First-principles data

According to DFT-PBEsol, tetragonal TiVW (No. 129) (remark: without LO-TO splitting) has a top optical phonon of 278 cm-1.

At the DFT-r2SCAN level, orthorhombic ZrGe2C3 (No. 44) shows a volume of 13.5 Å³/atom.

At the DFT-HSE06 level, tetragonal YPdCdGe2 (No. 119) shows an elastic constant C33 of 162.0 GPa, an elastic constant C44 of 54.44 GPa, a Poisson's ratio (Hill average) of 0.297, a longitudinal speed of sound in a polycrystal of 4.539 km/s, a transverse speed of sound in a polycrystal of 2.438 km/s and an elastic Debye temperature of 301.5 K.

At the HSEsol level, tetragonal MgCdSe2 (No. 115) shows a computed band gap of 2.32 eV.